Computed values

crystal, symmetry, case, functional, remark, result
F5Fr2Zn, "P4/mmm, #123", -, DFT-r2SCAN, -, enthalpy of formation -2.5 eV per atom
MgSnTe2, R-3m, -, PET-OMAD-S (machine-learned potential), -, elastic constant C44 33.34 GPa; νH 0.273; polycrystalline longitudinal sound velocity 3.631 km/s; transverse acoustic velocity vT in polycrystalline form 2.028 km/s; Debye temperature from elastic constants 220.3 K
Br2Cl2CsOV, "C2, #5", -, WC, -, enthalpy of formation -1.6 eV per atom
I4MgV, "R-3m, #166", +2.4% uniaxial strain along [11-20], HSE06+D3(BJ), "doubtful: the k-points may have missed a band edge, or a crossing of bands", calculated bandgap energy 3.5 eV
SiGeO4, P2/c, -, DFT-PBEsol, -, calculated bandgap energy 3.3 eV
FeSbZn, "P4/nmm, #129", on the lattice of CuFeSb, HISS, -, calculated bandgap energy 0.0 eV
BBaBrO3Pb, "P3, #143", -, DFT-PBEsol, -, enthalpy of formation -2.2 eV per atom
stannite Cu2ZnGeS4, I-42m, -, MACE-MPA-0 (machine-learned potential), -, enthalpy of formation -0.5 eV per atom
CdK2S4Si, "C2, #5", -, DFT-HSE06, -, Debye temperature from elastic constants 190.7 K
AlBN2, Pm, +2.4% biaxial strain in the (100) plane, rev-vdW-DF2, -, mean atomic volume 10 Å³ per atom
In5As4Sb, I-4, +3.6% shear strain between [001] and [110], DFT-r2SCAN, -, total energy per atom referenced to zero strain 4.219 meV atom⁻¹; shear stress 1.276 GPa
Pb4Se2STe, Cm, +2% uniaxial strain along [001], HISS+SOC, "doubtful: the k-points may have missed a band edge, or a crossing of bands", calculated bandgap energy 0.8 eV
Hf2N4VZr, "Pmmm, #47", -, MACE-MPA-0 (machine-learned potential), -, bulk modulus B 250 GPa
B2InLuO6, "R-3, #148", -, DFT-HSE06, -, calculated bandgap energy 5.7 eV
SrCa2O3, Immm, -, DFT-PBEsol, -, enthalpy of formation -2.8 eV per atom
Co2PdPtSi2, "P4mm, #99", +2.25% uniaxial strain along [110], DFT-HSE06, -, density of states N(E) averaged over approximately EF ± 0.2 eV 0.355 states/eV per atom; total energy per atom referenced to zero strain 5.069 meV atom⁻¹; uniaxial stress (tension positive) 5.737 GPa
SnGeS4, I-4, +1.5% biaxial strain in the (100) plane, DFT-HSE06, without LO-TO splitting, ω_max(Γ) 397 cm-1
Zn2SbBr, P-4m2, -, PET-OMAD-S (machine-learned potential), -, wavenumber of the lowest-lying optical phonon at the Brillouin zone centre (negative if imaginary) 42.45 cm-1
Hf2N6NbTi3, "P-6m2, #187", -, DFT-PBEsol, -, density of states N(E) averaged over approximately EF ± 0.4 eV 0.329 states/eV per atom; G_Hill 163.8 GPa; Hill-averaged Young's modulus 413.7 GPa; elastic constant C11 553.9 GPa; elastic constant C12 166.6 GPa; elastic constant C13 139.3 GPa
In2N3Sc, "P-3m1, #164", -0.75% biaxial strain in the (0001) plane, DFT-PBEsol, -, total energy per atom referenced to zero strain 1.987 meV atom⁻¹; direction-averaged in-plane stress σip (positive for tension) -3.278 GPa
S2SeTe3Zn6, "P1, #1", -, DFT-r2SCAN, -, density ρ 5.227 g/cc; mean nearest-neighbour distance 2.429 Å; unit cell dimension a 7.086 Å; unit-cell edge length b 7.098 Å; cell length c 7.098 Å; mean Zn-site bond distance (CN = 4) 2.515 Å
Ge2HfO8Ti, "I-4, #82", -, r2SCAN+D3(BJ)-ATM, -, static k value 22
RuTa3W4, "Pmm2, #25", -, PET-OMAD-S (machine-learned potential), -, G_Hill 93.48 GPa; Hill-averaged Young's modulus 250.0 GPa; νH 0.337; polycrystalline longitudinal sound velocity 4.665 km/s; transverse acoustic velocity vT in polycrystalline form 2.312 km/s; Debye temperature from elastic constants 304.3 K
Cd2PbS3, "Imm2, #44", "+4.5% uniaxial strain along [001], other dimensions held", HISS, -, calculated bandgap energy 2.7 eV